Calculations on the reaction O-H* + HfCpCl3 → O-HfCl3* + CpH (HfCpCl3 = trichloro(cyclopentadienyl)hafnium) at a full inhibitor layer of (dimethylamino)trimethylsilane (bound by SiMe3(NMe2) + H* → SiC3H9* + C2H7N; 2.8 per nm²) on amorphous SiO2 with 4.1 OH per nm² (1.45 nm² cell) with rev-vdW-DF2//r²SCAN+rVV10 (remark: not checked against measurements; one patch of a glass that a learned potential made; the slab has a lower form) yield an E(adsorbed products) − E(separated reactants) of 1.75 eV and an overall reaction energy, separated reactants to separated products of 0.58 eV.
With r2SCAN meta-GGA, we obtain for tungsten replacing ruthenium at a Σ5 (310)[001] symmetrical tilt boundary in CsCl-structured RuAl (3.55 solute atoms per nm²) a minimum W–Ru separation of 2.52 Å, a minimum W–Al separation of 2.63 Å, a smallest distance between two W atoms of 2.98 Å and an expansion normal to the boundary relative to the clean boundary of 0.16 Å.
With HISS, we obtain for O vacancy with 2 added H atoms near the amorphous SiO2/amorphous InGaZnO4 interface (0.8 Å into the amorphous InGaZnO4 from interface 1) (remark: one site in one model; one charge is only metastable; the passivant doesn't stay bonded at the defect; includes a wider rearrangement of the stack; an unsure charge correction; its depth differs with its charge; the same calculation in HSE06 missed its lab check) an E(+4/+3) − EV, with EV of amorphous InGaZnO4 of 5.37 eV.
With r2SCAN meta-GGA, we obtain for a Ga_Ge center in rutile germania (charge -1) an average partial charge from Bader analysis of 4 oxygen atoms 1.9 Å away from the defect center of -1.30 e, an average partial charge from Bader analysis of 2 oxygen atoms 2.0 Å away from the defect center of -1.29 e, an average partial charge from Bader analysis of 2 germanium atoms 2.9 Å away from the defect center of 2.59 e, an average partial charge from Bader analysis of 4 oxygen atoms 3.3 Å away from the defect center of -1.29 e and an average partial charge from Bader analysis of 3 germanium atoms 3.4 Å away from the defect center of 2.58 e.
Calculations on the reaction Me-amd* + HI* → HMe-amd* + I* on Ni(111) (HMe-amd: N,N'-dimethylacetamidine, Me-amd: N,N'-dimethylacetamidinate) with harmonic transition-state theory on optB88-vdW//rev-vdW-DF2 (remark: the same calculation in rev-vdW-DF2 missed its lab check on barriers) yield a log10(kf/s⁻¹) at 200 °C, per site at unit coverages of 11.9, a log10(kf/s⁻¹) at 300 °C, per site at unit coverages of 12.1, a log10(kf/s⁻¹) at 400 °C, per site at unit coverages of 12.2 and a 300 °C reverse rate constant per site at unit coverages, log10(k/s⁻¹) of 0.7.
With RPBE, we obtain for CrB-type tantalum monoboride (remark: not checked against measurements) a Sharvin conductance per unit area through the (111) plane of 0.493 ×10¹⁵ S/m² and a direction-averaged specific Sharvin conductance of 0.513 ×10¹⁵ S/m².
With DFT-LDA, we obtain for monoclinic P21/c HfO2 with 6.25% cation-site Ba doping and 3.12% of O sites vacant for charge compensation (stress-free, one quasi-random Hf30Ba2O62 cell) (remark: not checked against measurements) a pseudocubic short-axis length of 5.095 Å, a pseudocubic lattice parameter bpc, with apc ≤ bpc ≤ cpc of 5.099 Å and a longest edge of the pseudocubic cell of 5.312 Å.
Calculations on a single K atom adsorbed on a suspended 2H-WS2 monolayer with dielectric-dependent range-separated hybrid r²SCAN yield a preferred charge state when the Fermi level lies at the middle of the band gap of 1 e, a stable charge state, max. of 1 e and a smallest stable q (signed) of 0.00 e.
With B2GP-PLYP-D3(BJ)//ωB97X-D3(BJ), we obtain for the gas-phase dissociative electron attachment e⁻ + AlMe2(OSiMe3) → AlMe(OSiMe3) + CH3⁻ (remark: not checked against measurements) a reaction threshold energy from thermochemistry at 0 K of 3.50 eV.
Calculations on molybdenum cluster (n = 5) on a bare RuO2(110) substrate with DFT (PBEsol) (remark: the slab's magnetism may be an artefact; the same calculation in r2SCAN+rVV10 missed its lab check; reactions weren't searched for, so a lower one may exist) yield an energy of a surface-bond-breaking form relative to the ground-state intact form of -4.72 eV.
Calculations on the reaction Ru(acac)* → Ru(CH3C(O)CC(CH3)O)* + H* on Ru/Si-terminated CsCl-type RuSi(110) (acac: acetylacetonate) with harmonic transition-state theory on r²SCAN+rVV10//rev-vdW-DF2 (remark: the same calculation in rev-vdW-DF2 missed its lab check on barriers; the barrier may be too low, as DFT didn't follow the whole path) yield a base-10 logarithm of the forward reaction rate constant in s⁻¹ at 200 °C of 2.1, a base-10 logarithm of the forward reaction rate constant in s⁻¹ at 300 °C of 3.8, a base-10 logarithm of the forward reaction rate constant in s⁻¹ at 400 °C of 5.1 and a 300 °C reverse rate constant per site at unit coverages, log10(k/s⁻¹) of 4.3.
Calculations on YRu2P2 (I4/mmm) (r2SCAN structure) with HSE06 + Boltzmann transport with a constant relaxation time (remark: the same calculation in r2SCAN missed its lab check on Hall coefficients for a constant mean free path) yield a weak-field ordinary Hall coefficient at 295 K with the magnetic field along the a axis of 4.87 ×10⁻¹⁰ m³/C, an ordinary Hall coefficient R0 in the low-field limit (T = 295 K, H ∥ c, negative for electrons) of 2.12 ×10⁻¹⁰ m³/C and a 295 K ordinary Hall coeff. (low field, avg. over directions, − for electrons, + for holes) of 3.95 ×10⁻¹⁰ m³/C.
Calculations on a Sc_Ti center in rutile titania (in the growth that favours it most, with chemical potentials relative to the elements of -8.05 eV for Sc and -7.76 eV for Ti) with r²SCAN with HSE06 band edges (remark: not checked against measurements) yield an energy of formation for net charge +1 with the electron chemical potential at the VBM of 2.01 eV, an energy of formation for net charge -1 with the electron chemical potential at the VBM of 2.09 eV and a defect formation enthalpy with the Fermi energy at midgap of 0.40 eV.
Calculations on a single Ir adatom at an A step (with a square microfacet) of Ru(0001) with transition-state theory on RPBE with PBEsol's prefactor (remark: the same calculation in r2SCAN+rVV10 missed its lab check on barriers) yield an adatom jump rate per path on the terrace at 25 °C of 150 s⁻¹, an adatom jump rate per path on the terrace at 100 °C of 18000 s⁻¹, an adatom jump rate per path on the terrace at 250 °C of 3.9e+06 s⁻¹ and an adatom jump rate per path on the terrace at 400 °C of 7.9e+07 s⁻¹.
Calculations on an isolated neutral Ru–W atom pair (lowest electronic state found, head-on collision, by centre-of-mass energy) with scalar-relativistic MP2 (remark: not checked against measurements; lacks spin-orbit coupling, which matters here; far from CCSD(T), as second order isn't enough) yield an apsis of the collision at 1 eV of 1.567 Å, an apsis of the collision at 3 eV of 1.541 Å, an apsis of the collision at 10 eV of 1.472 Å and an apsis of the collision at 30 eV of 1.344 Å.
Calculations on an In atom (with a share of the trapped electrons; neighbours O at 2.09, 2.18, 2.24 and 2.36 Å; nearest metal In at 2.98 Å; 1.72 Å from the defect) at an O vacancy (charge 0; the missing O was bonded to 3 In; nearest metals In at 1.7 Å, In at 1.9 Å, In at 2.6 Å, Ga at 3.4 Å and Ga at 3.5 Å) in amorphous oxide of In and Ga in the atomic ratio 1:1 with r2SCAN meta-GGA (remark: a learned potential made the glass) yield a number of s electrons gained within the atom's sphere on introducing the defect of 0.08.
Calculations on randomly placed interstitial C atoms in WSi2 (I4/mmm) (5.8 per 100 lattice sites) with DFT (PBEsol) (remark: the interstitials may not be on their most stable site) yield an RMS atomic displacement from lattice sites of 0.15 Å, a largest principal strain against the perfect crystal at equal volume (in any cell, uncertain by up to 2 points) of 2.4 %, an average interstitial–Si coordination number of 3 and an average interstitial–W coordination number of 2.
Calculations on Si interstitial near the SiO2/Si3N4 interface (6.6 Å into the amorphous Si3N4 from interface 2, bonded to 4 N at charge +4, bonded to 1 H + 2 N + 1 Si at charge -2, Fermi level at the VBM of amorphous Si3N4, against Si) with r2SCAN meta-GGA (remark: one site in one model; probably a metastable form; the defect moves or rebonds away from this site; not checked against measurements) yield a formation energy, charge state +1 of -0.83 eV.
With RPBE on rescaled r²SCAN geometries, we obtain for an added fluorine atom in amorphous Mo2C (in one cell, at the most stable site, with nearby atoms Mo 2.11, Mo 2.12, Mo 2.19, Mo 2.26 Å away, without zero-point energy) (remark: not checked against measurements; a learned potential made the glass) a solution energy per atom at the most stable site relative to F2 gas of -1.34 eV.
With ωB97M-V//ωB97X-D3(BJ), we obtain for the gas-phase dissociation GeH2(NCMe)⁻ (in loosely held pieces) → GeH(NCMe)⁻ (as loosely held pieces) + H (NCMe: acetonitrile) (remark: not checked against measurements) a 0 K dissociation energy of 2.88 eV.
Calculations on the aqueous half-reaction [AuCl(H2O)3]²⁺ + 2 e⁻ ⇌ [AuCl(H2O)] + 2 H2O with ωB97M-V/SMD//B3LYP-D4 with 12 explicit outer waters (remark: the method's mean absolute error on like measurements is 0.19 V) yield a standard redox potential (vs. SHE) of 1.43 V.
With optB88-vdW//PBE0-D3(BJ), we obtain for the gas-phase reaction AlHCl2 → AlCl2 + H (remark: not checked against measurements) a molar reaction enthalpy at 298 K of 339.6 kJ/mol.
With RPBE-D3//r²SCAN+rVV10, we obtain for hexafluoroacetylacetone (enol) adsorbed on fluorinated monoclinic HfO2(001), with 7.6 bridging F per nm² (coverage 0.95 per nm², intact) (remark: not checked against measurements; one of several forms of this termination; the surface is metastable, as it has a lower form; at best metastable, as a reacted form is lower in r2SCAN+rVV10) an E_ads (negative for stable adsorption) of -0.18 eV.
Calculations on the O_i–C_N pair in beta-silicon nitride (charge +2, spin 1/2, on the N site with 3 Si at a mean 1.73 Å, about C1 symmetry, nucleus: Si with 4 N at 1.71 to 1.94 Å, 2.79 Å from the atom with the most spin) with DD-PBE0 on HSE06 geometries yield an integrated spin magnetization in the atom's Voronoi volume of 0.025 electrons.